DFT results

According to r2SCAN+rVV10, LaAcCl6 [P-3] has a ΔHf of -2.91 eV/atom.

According to r2SCAN, CaAl2C2 [P-3m1, No. 164] has a ΔHf of -0.36 eV/atom.